- zincblende boron nitride, interstitial Fe, net charge: +1, unpaired electrons: 1, free-carrier scattering omitted: HSE06 (partly with r2SCAN force constants) + T-matrix and Boltzmann transport (remark: the same calculation in r2SCAN missed its lab check on dopants that give free carriers; the defect's scattering is probably a little low; leaves out scattering by the defect's spin or reorientation; from a small supercell, whose images affect the defect strongly; rough, as a distortion around the defect is nearly unstable) lattice contribution to the thermal conductivity at 300 K with 1 × 10¹⁷ defects per cm³ 896 W m⁻¹ K⁻¹, phononic thermal conductivity at 300 K with 1 × 10¹⁸ defects per cubic centimeter 831 W m⁻¹ K⁻¹, phonon contribution to the thermal conductivity at 300 K with 1 × 10¹⁹ defects per cm³ 558 W m⁻¹ K⁻¹, lattice contribution to the thermal conductivity at 300 K with 1 × 10²⁰ defects per cm³ 201 W m⁻¹ K⁻¹
- monoclinic HfO2:S (P21/c, S on 3.12% of anion sites), fully relaxed Hf32O62S2 supercell: DFT (PBEsol) mean static dielectric constant at fixed strain 19.4, lowest principal low-frequency permittivity at constant strain, electronic plus ionic 16.0, intermediate principal static dielectric constant at constant strain 20.1, highest principal component of the static clamped-strain permittivity 22.1
- Mo [Im-3m], cleavage through a sheet of Fe on Mo sites in the (100) plane, 2.52 Fe per nm² or 1 per 4 primitive cells of the plane, neutral cell, cut between atomic planes 1.58 Å apart: PBEsol on rescaled r2SCAN geometries (remark: not checked against measurements; may be of another magnetic state) change in rigid work of separation per Fe atom relative to the pure crystal -0.95 eV, ideal cleavage strength (rigid separation, estimated at the opening where the r2SCAN stress peaks) 41.0 GPa, relative change in peak traction compared with the pure crystal, estimated at the r2SCAN peak opening -2.8 %
- wurtzite AlN [P63mc], S on N's site next to Zr on Al's site, charge +1, spin 1/2, about Cs symmetry, nucleus: S with 3 Al at 2.20 Å and 1 Zr at 2.44 Å, part of the defect, 2.44 Å from the atom with the most spin: hybrid DFT (HSE06) (remark: the isotropic part lacks core polarization) isotropic ³³S hyperfine constant -10.6 MHz, ³³S axial hyperfine coupling constant b (where A∥ = a + 2b) -0.84 MHz
- the reaction SiH3CH3* → CH3* + SiH3* on Ru/Si-terminated CsCl-type RuSi(110) precovered with 3.1 PF3 per nm², 0.97 nm² cell: harmonic transition-state theory on RPBE//rev-vdW-DF2 (remark: the surface itself rearranges) log10 of the backward rate constant in site⁻¹ s⁻¹ at 300 °C and unit coverages 6.8, log10(reaction probability per collision from the gas) at 300 °C, site blocking by the layer ignored -14.6
- Pb-substituted In2O3 (Ia-3, 6.25% of the In sublattice, dopant concentration 1.9×10²¹ cm⁻³), periodically repeated neutral dopants, site with 6 O neighbors and point symmetry 2, r2SCAN lattice constants of the pristine host, no SOC: TASK on r2SCAN geometries (remark: not checked against measurements; another form is close in energy, and other methods may prefer it; its carriers are neither clearly free nor bound) total magnetization per dopant atom 0.78 μB, local magnetic moment of Pb 0.27 μB, magnetization on the sites adjacent to Pb 0.46 μB
- 1T-hafnium disulfide [P-3m1], interstitial Ru, at the chemical-potential limit giving the lowest formation energy, Δμ(Ru) = 0 eV (elemental reference): r2SCAN+rVV10 with HSE06 band edges (remark: a lower state may be missing; not checked against measurements) defect formation energy of the +2 charge state for EF at the valence band edge -1.63 eV, defect formation energy of the +1 charge state for EF at the valence band edge -0.15 eV, defect formation energy of the 0 charge state for EF at the valence band edge 1.41 eV, defect formation energy of the -1 charge state for EF at the valence band edge 2.98 eV, defect formation energy of the -2 charge state for EF at the valence band edge 4.69 eV, formation energy with the Fermi level at midgap 0.23 eV
- Q³ α-cristobalite SiO2(101) surface (4.9 SiOH nm⁻²), band of the antisymmetric C-H stretch of CH3 bonded to O (6 modes per cell) at the reacting site before the step O-Hf(OMe)3* + H2O → O-Hf(OH)(OMe)2* + MeOH (earlier: Hf(OMe)4 monomer binds at O-H and loses OMe as MeOH), simulation cell of 1.6 nm²: r2SCAN+rVV10 average length of the bonds undergoing the stretching vibration 1.095 Å, longitudinal Cartesian force constant between the bonded atoms 29.2 eV/Å²